Task: estimate the EAM (force field) result for a (11-20)-oriented surface of CuTi in P-6m2, #187 (8.1 Å thin film).
Answer: surface energy 1.66 J/m²

Task: estimate the SCAN result for the (100) surface of ZrO2 in P42/nmc (10.7 Å film) (remark: doubtful: it includes the strain energy of another functional's geometry).
Answer: surface energy 1.37 J/m²
In experiments on ZrO2 (tetragonal, P42/nmc), the mean surface energy is 0.9 J/m² (nanostructure, surface enthalpy, nanocrystalline samples, area from XRD crystallite size, oxide melt solution calorimetry).

Task: estimate the GGA-PBEsol result for a (010)-oriented surface of SnPb2Se2Te in Imm2, #44 (9.3 Å thin film).
Answer: surface energy 0.24 J/m²

Task: estimate the PET-OMat-S (machine-learned potential) result for a (11-20)-oriented surface of AlIn2P3 in P3m1, #156 (8.1 Å thin film).
Answer: surface energy 0.62 J/m²

Task: estimate the GGA-PBEsol result for the (110) surface of MgGeP2 in I-42d (4.1 Å film).
Answer: surface energy 0.68 J/m²

Task: estimate the EAM (force field) result for the (010) surface of PtNiCu2 in C2/m (7.9 Å film).
Answer: surface energy 2.36 J/m²

Q: What does GGA-PBEsol give for a (110)-oriented surface of Cu2NiCo in Pmmm, #47 (4.1 Å thin film)?
A: The surface energy is 1.89 J/m².

Task: estimate the PET-MAD-S 1.6 (machine-learned potential) result for the (010) surface of In2SbAs in Cm (20.1 Å film).
Answer: surface energy 0.49 J/m²

Q: What does PET-OMat-S+D3(BJ) (machine-learned potential) give for a (11-20)-oriented surface of HgCd2SeTe2 in P3m1, #156 (6.8 Å thin film)?
A: The surface energy is 0.35 J/m².

Q: What does DFT-LDA give for the (001) surface of δ′-Ti2N in I41/amd (6.7 Å film)?
A: The surface energy is 2.35 J/m².

Q: What does GGA-PBE give for a (100)-oriented surface of SnMg2SiN4 in I-4, #82 (7.1 Å thin film)?
A: The surface energy is 2.77 J/m².

Task: estimate the GGA-PBE result for the (101) surface of φ-AgIn2 in I4/mcm (6.7 Å film).
Answer: surface energy 0.47 J/m²

Q: What does DFT-LDA give for a (110)-oriented surface of ordered Sn0.5Ge0.5Te in P4/mmm, #123 (9.1 Å thin film) (remark: doubtful: it includes the strain energy of another functional's geometry)?
A: The surface energy is 0.39 J/m².

Q: What does GGA-PBE give for a (0001)-oriented surface of yttrium(III) oxide (Y2O3) in R-3c, #167 (10.1 Å thin film)?
A: The surface energy is 1.37 J/m².
When Y2O3 (cubic, Ia-3) is measured, the mean surface energy is 1.66 J/m² (surface enthalpy).

Task: estimate the PET-OMAD-S (machine-learned potential) result for a (100)-oriented surface of ordered InP0.6Sb0.4 in I-4m2, #119 (8.7 Å thin film).
Answer: surface energy 0.52 J/m²

Task: estimate the r²SCAN result for the (010) surface of HfZr2TiO8 in Cmmm (6.8 Å film).
Answer: surface energy 0.77 J/m²